- Sn-substituted Pca2₁ HfO2, 3.12% of cation sites, stress-free, one quasi-random Hf31SnO64 cell: r²SCAN+rVV10 average Z*_Born(Sn) 4.56 e, average Z*_Born(Hf) 5.20 e, average Z*_Born(O) -2.59 e